Calculated properties

freestanding HfO2 membrane with (112) faces and 8 cation layers, derived from the tetragonal P42/nmc polymorph, planes indexed using lattice constants 3.6, 3.6, 5.2 Å, after adsorption of 3 H2O on each face of the 36 Å² cell / one-shot HSE06 on r²SCAN+rVV10 orbitals and geometries (remark: the same calculation in r2SCAN+rVV10 missed its lab check; it may have no barrier to the lower form; only metastable) / specific surface energy (mean of both faces, relative to the crystal and free H2O at 0 K) -0.19 J m-2 / energy of adsorption on the initially bare film, per H2O (negative when energetically favoured) -1.427 eV
free-standing (111) slab of nonpolar orthorhombic (Pbcn) ZrO2 with 2 cation layers, indices defined for lattice constants 5.0, 5.6, 5.2 Å, nothing adsorbed / HSE06 on r²SCAN+rVV10 geometries (remark: not checked against measurements; the Pbcn crystal isn't quite a minimum; it may have no barrier to the lower form; only metastable) / specific surface energy (mean of both faces) 1.19 J m-2 / energy measured from that of the bulk P21/c monoclinic structure 1007.8 meV per cation / absolute vacuum-level difference between the two surfaces 0.00 eV
a free-standing (110) film of 8 cation layers cut from monoclinic (P21/c) Hf0.5Zr0.5O2, Hf and Zr in alternate planes, with 2 H2O taken up on each face per 38 Å² cell / r²SCAN on r²SCAN+rVV10 geometries (remark: the same calculation in r2SCAN+rVV10 missed its lab check) / specific surface energy (mean of both faces, relative to the crystal and free H2O at 0 K) 0.18 J m-2 / energy of adsorption on the initially bare film, per H2O (negative when energetically favoured) -1.666 eV